DFT results

PET-OMAD-S (machine-learned potential) run on W4Mo (Fmmm, orthorhombic), +2.4% uniaxial strain parallel to [010] finished: frequency of the lowest Γ-point optical mode (negative values denote imaginary frequencies) = 72.80 cm⁻¹
HSE06+D3 run on C2INO (P-1, triclinic), under 2 GPa finished: frequency of the lowest Γ-point optical mode (negative values denote imaginary frequencies) = 40.45 cm⁻¹
LDA run on Ga2Al3P5 (I-4m2, tetragonal), under 3 GPa finished: frequency of the lowest Γ-point optical mode (negative values denote imaginary frequencies) = 85.09 cm⁻¹
HSE06 run on RhSn2 (I4/mcm, tetragonal), -1% isotropic strain within the (001) plane finished: frequency of the lowest Γ-point optical mode (negative values denote imaginary frequencies) = 101.3 cm⁻¹
LDA run on NiAs-type niobium monosulfide (P6_3/mmc, hexagonal), -1% uniaxial strain parallel to [1-100] finished: frequency of the lowest Γ-point optical mode (negative values denote imaginary frequencies) = 156.0 cm⁻¹
PET-OMAD-S (machine-learned potential) run on PbCdSe2 (Pmc2_1, orthorhombic) finished: frequency of the lowest Γ-point optical mode (negative values denote imaginary frequencies) = 14.34 cm⁻¹
MACE-MPA-0 (machine-learned potential) run on Pd3Se2 (R32), at 10 GPa finished: frequency of the lowest Γ-point optical mode (negative values denote imaginary frequencies) = 102.8 cm⁻¹
PET-OMat-S+D3(BJ) (machine-learned potential) run on KLi5Bi2 (P3m1, trigonal) finished: frequency of the lowest Γ-point optical mode (negative values denote imaginary frequencies) = 36.21 cm⁻¹
GFN1-xTB (tight binding) run on Sn6Si3Ge (R3m, rhombohedral), +1% uniaxial strain parallel to [11-20] finished: frequency of the lowest Γ-point optical mode (negative values denote imaginary frequencies) = 18.55 cm⁻¹
r2SCAN run on Ba2Ag6AlGa3 (P-6m2) finished: frequency of the lowest Γ-point optical mode (negative values denote imaginary frequencies) = 47.39 cm⁻¹
r2SCAN run on In3B2AsSb4 (R3m, rhombohedral) finished: frequency of the lowest Γ-point optical mode (negative values denote imaginary frequencies) = 25.67 cm⁻¹
PET-MAD-S 1.6 (machine-learned potential) run on YPdAu4 (F-43m, cubic) finished: frequency of the lowest Γ-point optical mode (negative values denote imaginary frequencies) = 25.55 cm⁻¹